Within DFT-LDA, Hg substituting for Ga in LaPdGa (space group P-6m2) (1 in 12) (remark: doubtful: it includes the strain energy of another functional's geometry) is found to have an energy of substitution of 0.3 eV.
Within DFT (PBEsol), a Ru atom occupying a Ta lattice site (Ru_Ta) in tantala (space group Cmmm) (substitution level 1/8) is found to have a total spin moment per cell of 3 μ_B.
Within DFT (PBEsol), the (10-11) surface plane of Li3In2 (space group R-3m) (11.7-Å-thick slab) is found to have a surface energy γ of 0.8 J/m^2.
A neutral missing Hf atom (v_Hf) (site 1 of 2) in a sheet of Hf3PtS8 (supercell of 36 atoms) was studied in HISS, where its ionization potential (IP) equals 6.9 eV.
A Cd atom occupying a Mg lattice site (Cd_Mg) in Mg4CuGa (space group I422) (substitution level 1/16) was studied in DFT (PBEsol), where its near-Fermi-level density of states (DOS, window half-width ≈ 0.4 eV) equals 0.375 states/eV per atom.
Within optB86b-vdW, In substituting for Pd in SrPdAgGe2 (space group I-4m2) (1 in 5) is found to have a near-Fermi-level density of states (DOS, window half-width ≈ 0.4 eV) of 0.401 states/eV per atom.
Within r²SCAN+rVV10, a neutral Sb-on-P antisite in SbP (space group P-1) (36-atom cell, P-rich) (remark: doubtful: it includes the strain energy of another functional's geometry) is found to have a ΔE_f of 0.3 eV.
Within r2SCAN meta-GGA, a Ta atom occupying a Ti lattice site (Ta_Ti) in Ti3Ni4 (space group R-3) (substitution level 1/12) is found to have an energy of substitution of 0.5 eV.
The (110) surface plane of Nb5Mo4Co (space group P4/mmm) (4.5-Å-thick slab) was studied in HSE06 hybrid DFT (remark: doubtful: it includes the strain energy of another functional's geometry), where its surface energy γ equals 2.7 J/m^2.
Within PET-MAD-S 1.6 (machine-learned potential), Ti2Ta4Nb (space group P-1) is found to have a ΔE_f of 0.0 eV atom⁻¹.
Within DFT (PBEsol), a neutral missing Mg atom (v_Mg) in MgCo6GaC2 (space group Fm-3m) (40 atoms per supercell, pure elements as reference) is found to have a ΔE_f of 2.7 eV.
A free-standing 2D crystal of Ta2ReS5Se (space group Cm) (2-layer slab) was studied in r²SCAN+rVV10 (remark: doubtful), where its E_vac − E_F equals 6.1 eV.
Within SevenNet-0+D3(BJ) (machine-learned potential), Y4SeS7 (space group P1) is found to have a volume of 23 Å^3/atom.
K2SCl6 (space group Fm-3m) was studied in DFT (PBEsol), where its electron effective mass equals 0.47 m0.
Ag substituting for Ni (next to 4 Co and 8 Ni) in CoNi6Cu (space group P4/mmm) (1 in 24) was studied in r²SCAN+rVV10, where its energy of substitution equals 1.5 eV.
Within HSE12s+SOC, a (11-20) film of CaLa2P (about 8 Å thick (on the ordered crystal's own axes), with Ba for the outermost Ca) is found to have a computed energy gap of 0.0 eV.